DFT results

DFT-r2SCAN predicts that SrAg₂SiSe₂S₂ [C2] has a band centre from the valence band top (filled shells, S 3p) of -4.11 eV.

r²SCAN+rVV10 gives CsPbBeCl5 [C2/c] a band centre from the valence band top (filled shells, Cl 3p) of -1.91 eV.

DFT-r2SCAN predicts that Ag₂BiSbS₄ [Imma] has a band centre from the valence band top (filled shells, Sb 5s) of -8.58 eV, an electrons per atom (filled shells, Sb 5p) of 2.3, an electrons per atom (filled shells, S 3p) of 4.7 and a band centre from the valence band top (filled shells, S 3p) of -3.44 eV.

r²SCAN+rVV10 gives CaYCuTe₃ (calcium yttrium copper telluride) [Cmcm] a band centre from the valence band top (filled shells, Te 5p) of -2.81 eV.

r²SCAN+rVV10 gives TlCdInBr₄ (thallium cadmium indium bromide) [P2₁/m] a band centre from the valence band top (filled shells, In 5s) of -2.13 eV, an electrons per atom (filled shells, In 5p) of 0.8, an electrons per atom (filled shells, Br 4p) of 5.5 and a band centre from the valence band top (filled shells, Br 4p) of -2.06 eV.

r²SCAN+rVV10 gives BaIn₂Te₂S₂ [Cccm] a band centre from the valence band top (filled shells, Te 5s) of -10.11 eV, an electrons per atom (filled shells, Te 5p) of 4.6, a band centre from the valence band top (filled shells, Te 5p) of -1.48 eV, an electrons per atom (filled shells, S 3p) of 4.9 and a band centre from the valence band top (filled shells, S 3p) of -1.88 eV.

r²SCAN+rVV10 gives RbGeVTe₃ [P2₁/m] a band centre from the valence band top (filled shells, V 3d) of -1.62 eV, an electrons per atom (filled shells, Te 5s) of 1.8, a band centre from the valence band top (filled shells, Te 5s) of -11.18 eV, an electrons per atom (filled shells, Te 5p) of 4.5 and a band centre from the valence band top (filled shells, Te 5p) of -2.69 eV.

r²SCAN+rVV10 predicts that K2NpSnS4 [P2/m] has a band centre from the valence band top (filled shells, Sn 5s) of -5.11 eV, an electrons per atom (filled shells, Sn 5p) of 1.6, an electrons per atom (filled shells, S 3p) of 4.7 and a band centre from the valence band top (filled shells, S 3p) of -2.74 eV.

DFT-r2SCAN predicts that AgSbS₂ [P2/c] has a band centre from the valence band top (filled shells, S 3p) of -3.20 eV.

r²SCAN+rVV10 gives C₁₈H₄₈GeSi₄ [R3] a band centre from the valence band top (filled shells, C 2p) of -3.95 eV, an electrons per atom (filled shells, H 1s) of 0.7 and a band centre from the valence band top (filled shells, H 1s) of -4.98 eV.

DFT-r2SCAN gives Y₂CuTiS₅ (yttrium copper titanium sulfide) [Cmc2₁] a band centre from the valence band top (filled shells, S 3p) of -4.02 eV.

r²SCAN+rVV10 predicts that La6CrGe2Se14 [P1] has a band centre from the valence band top (filled shells, Ge 4s) of -10.61 eV, an electrons per atom (filled shells, Ge 4p) of 2.2, an electrons per atom (filled shells, Se 4p) of 4.5 and a band centre from the valence band top (filled shells, Se 4p) of -3.22 eV.

r²SCAN+rVV10 gives PbHgI₂ (lead mercury iodide) [R3m] a band centre from the valence band top (filled shells, I 5p) of -2.23 eV.

r²SCAN+rVV10 gives Ca₃InSb₃ (calcium indium antimonide) [Pnma] a band centre from the valence band top (filled shells, Sb 5p) of -2.06 eV.

r²SCAN+rVV10 gives BaAu₂GeTe₂Se₂ [C2] a band centre from the valence band top (filled shells, Se 4p) of -3.21 eV.

r²SCAN+rVV10 gives Rb₃La₂BiTe₆ (rubidium lanthanum bismuth telluride) [C2/m] a band centre from the valence band top (filled shells, Bi 6s) of -10.16 eV, an electrons per atom (filled shells, Bi 6p) of 2.4, an electrons per atom (filled shells, Te 5s) of 1.8, a band centre from the valence band top (filled shells, Te 5s) of -9.51 eV, an electrons per atom (filled shells, Te 5p) of 4.8 and a band centre from the valence band top (filled shells, Te 5p) of -1.05 eV.

DFT-r2SCAN gives Tl₂NiPd₃Se₆ (thallium nickel palladium selenide) [P3̄m1] a band centre from the valence band top (filled shells, Pd 4d) of -3.15 eV, an electrons per atom (filled shells, Se 4p) of 4.4 and a band centre from the valence band top (filled shells, Se 4p) of -3.17 eV.

DFT-r2SCAN gives Sr₂Cu₂US₅ (strontium copper uranium sulfide) [C2/m] a band centre from the valence band top (filled shells, S 3p) of -3.40 eV.

r²SCAN+rVV10 predicts that FeIn₂Te₄ (iron indium telluride) [I4̄] has a band centre from the valence band top (filled shells, Te 5s) of -11.17 eV, an electrons per atom (filled shells, Te 5p) of 4.4 and a band centre from the valence band top (filled shells, Te 5p) of -2.59 eV.

r²SCAN+rVV10 predicts that Rb₂NaSbCl₆ [Fm3̄m] has a band centre from the valence band top (filled shells, Cl 3p) of -2.38 eV.

r²SCAN+rVV10 predicts that PuSe2I2 [P-1] has a band centre from the valence band top (filled shells, I 5p) of -1.85 eV.

r²SCAN+rVV10 predicts that RbLaSe₄ (rubidium lanthanum selenide) [P4/nbm] has a band centre from the valence band top (filled shells, Se 4p) of -2.69 eV.

r²SCAN+rVV10 predicts that K₂TlCaCl₆ (potassium thallium calcium chloride) [P2₁/c] has a band centre from the valence band top (filled shells, Cl 3p) of -2.48 eV.

r²SCAN+rVV10 predicts that Fr₂RbAsCl₆ [Fm3̄m] has a band centre from the valence band top (filled shells, Cl 3p) of -1.92 eV.

r²SCAN+rVV10 predicts that CsHgScBr₆ (cesium mercury scandium bromide) [P312] has a band centre from the valence band top (filled shells, Br 4p) of -1.43 eV.

r²SCAN+rVV10 gives BaAg₂SiTe₃Se [P1] a band centre from the valence band top (filled shells, Te 5s) of -11.84 eV, an electrons per atom (filled shells, Te 5p) of 4.7, a band centre from the valence band top (filled shells, Te 5p) of -3.31 eV, an electrons per atom (filled shells, Se 4p) of 4.8 and a band centre from the valence band top (filled shells, Se 4p) of -3.78 eV.

r²SCAN+rVV10 predicts that BaGaAs (barium gallium arsenide) [P3m1] has a band centre from the valence band top (filled shells, As 4s) of -10.81 eV, an electrons per atom (filled shells, As 4p) of 4.0 and a band centre from the valence band top (filled shells, As 4p) of -2.86 eV.

DFT-r2SCAN gives trechmannite AgAsS₂ a band centre from the valence band top (filled shells, S 3p) of -3.09 eV.

r²SCAN+rVV10 predicts that LiSr₂LaTe₄ (lithium strontium lanthanum telluride) [P2/m] has a band centre from the valence band top (filled shells, Te 5p) of -1.46 eV.

r²SCAN+rVV10 gives Rb2Pb3Br8 [C2/m] a band centre from the valence band top (filled shells, Br 4p) of -1.38 eV.

r²SCAN+rVV10 gives CsNaNpTe3 [P21/m] a band centre from the valence band top (filled shells, Te 5s) of -9.72 eV, an electrons per atom (filled shells, Te 5p) of 4.6 and a band centre from the valence band top (filled shells, Te 5p) of -1.20 eV.

r²SCAN+U+rVV10 predicts that RbBiCrCl6 [C2] has a band centre from the valence band top (filled shells, Cr 3d) of -1.87 eV, an electrons per atom (filled shells, Cl 3p) of 5.5 and a band centre from the valence band top (filled shells, Cl 3p) of -3.54 eV.